Ti$_4$Rh$_5$Ni [P4/mmm] by DFT-PBEsol => ΔE$_f$ -0.7 eV per atom
Co$_3$NiSi$_8$ [Pm-3m], +2.4% uniaxial strain along [001] by DFT-PBE => density 4.878 g cm⁻³, mean nearest-neighbour distance 2.330 angstrom, shortest Co–neighbor distance in the first coordination shell 2.327 angstrom, maximum distance from Co to its first-shell neighbors 2.331 angstrom, avg. transverse strain ε$_T$ -0.947 %
Pb7C4Ge3 [R3m], at 3 GPa by DFT-PBE => computed bandgap energy 0.0 eV
CrNbN$_2$ [R-3m], at 20 GPa by DFT-PBEsol => near-Fermi-level density of states (DOS, window half-width ≈ 0.2 eV) 0.465 states/eV per atom, Fermi-surface average of v$_F$ 5.371 10⁵ m/s, degree of spin polarisation around E$_F$ -8.08 %, largest atomic spin magnetic moment 1.574 Bohr magnetons